Computed values

## SnMgPb2Te4 (R3m), +2% biaxial strain in the (11-20) plane, other dimensions held
HSE06 results
average nearest-neighbor distance ⟨dNN⟩: 3.069 Å
distance from tellurium to the closest atom in its first coordination shell: 2.921 Å
longest Te–neighbour distance in the first coordination sphere: 3.448 Å

## MgRbP (P4/nmm), on the lattice of KMgP
r2SCAN results
average nearest-neighbor distance ⟨dNN⟩: 2.881 Å
⟨dNN⟩ (Rb site, 13-fold coordination): 3.567 Å